| Formula | Symmetry | Functional | Remark | ΔHf [eV/atom] |
|---|---|---|---|---|
| Zr2Nb2Pd | I4/mmm, #139 | r2SCAN | - | -0.31 |
| K3RbCl4 | Cmmm, #65 | PET-MAD-S 1.6+D3(BJ) (machine-learned potential) | - | -2.32 |
| Zr2RuRh | Fm-3m | LDA | doubtful: it includes the strain energy of another functional's geometry | -0.67 |
| CsAg2Cl2I | P21/m, #11 | vdW-DF-cx | - | -1.16 |
| ScAlO3 | P21/m | PBEsol | - | -3.33 |
| Li2BaTiO4 | I-42m | PBEsol | - | -2.74 |
| Al4CS4 | Cmc21 | HSE06 | - | -0.90 |
| Sn2HfGeN4 | Cm, #8 | PBEsol | - | -0.40 |
| ScHfRuCu | F-43m | r2SCAN | - | -0.48 |
| BeZnPb2Sb2As2 | P1, #1 | optPBE-vdW | - | 0.03 |
| TaWNb2C4 | P3m1, #156 | PET-OMat-S (machine-learned potential) | - | -0.19 |
| MgYCuZn | F-43m, #216 | WC | - | -0.27 |
| BaAuIn2Si | I4mm, #107 | PET-OMat-S (machine-learned potential) | - | -0.46 |
| Pt2Co5NiGe4 | Fmm2, #42 | PBEsol | - | -0.19 |
| TaVCSi | P-3m1, #164 | optB88-vdW | - | -0.52 |
| Au3Ag2In | P-6m2, #187 | MS-PBEl | - | 0.02 |